First-principles data

At the r²SCAN level, Mg7Pd (space group R-3m) shows a reflectance (450 nm) of 82 %, a reflectance (550 nm) of 83 %, a reflectance (633 nm) of 82 % and a reflectance (650 nm) of 82 %.
At the HSE level, monoclinic Rb2NpSnSe4 (space group P2/m) shows a computed band gap of 1.04 eV.